Simulation summary

According to r²SCAN, an O atom (bonded to 1 In, 1 Ga and 1 Zn; to 1 In, 1 Ga and 2 Zn without the defect; 2.73 Å from the defect) at an O vacancy (charge +2; the missing O was bonded to 2 In and 1 Ga; nearest metals In at 2.4 Å, In at 2.5 Å, Ga at 2.9 Å, Ga at 3.0 Å and Zn at 3.1 Å) in reduced-density amorphous InGaZnO₄ (ρ = 5.53 g cm⁻³) (remark: such values missed their lab check; a learned potential made the glass) has a C_Q(¹⁷O) of 4.78 MHz and an EFG tensor asymmetry of 0.16.